Computed values

Calculations on sphalerite-structure AlN:(Mg,Ti) with 4.17 at.% Mg and 4.17 at.% Ti relative to all cations (stress-free, Al44Mg2Ti2N48 SQS supercell, one configuration) with DFT (r2SCAN) (remark: not checked against measurements) yield a unit-cell dimension a of 4.393 Å.
Calculations on a RuAl/HfO2/RuAl capacitor (polar Pca2_1 (001) film, (110) electrodes, short-circuited) (8 cation layers, mismatch taken up by straining the CsCl-type RuAl, abrupt interfaces, no domain walls, P = 0 taken at cubic fluorite) with PBEsol on r²SCAN+rVV10 geometries (remark: not checked against measurements) yield an out-of-plane electric field in the film (negative when opposite to the polarization) of 2.4 MV/cm.
With optB88-vdW//r²SCAN+rVV10, we obtain for the reaction Ge-H* + SiH2Cl2 → Ge-SiH2Cl* + HCl on Si0.5Ge0.5(100)-(2×1), with one H on each dimer atom (1.22 nm² cell) (remark: not checked against measurements; one random arrangement of the alloy) a reaction energy from the separated reactants to the adsorbed products of 0.21 eV, a ΔEr for non-interacting reactants going to non-interacting products of 0.42 eV and a byproduct desorption energy, E_des of 0.20 eV.
Calculations on the reaction Mo(PhEt)2 → C16H19Mo* + H* (by C-H scission; Mo(PhEt)2 = bis(ethylbenzene)molybdenum) at a full inhibitor layer of butanal (bound by butanal → C4H7O* + ½ H2; 5.9 per nm²) on clean Mo(110) (1.54 nm² supercell) with r²SCAN+rVV10 (remark: not checked against measurements; an unconfirmed saddle) yield a transition-state level, with the zero of energy at the separated reactants of 2.35 eV, an activation barrier relative to the adsorbed state of 3.02 eV and a ΔETS, inhibited minus uninhibited surface, each at its best site of 5.88 eV.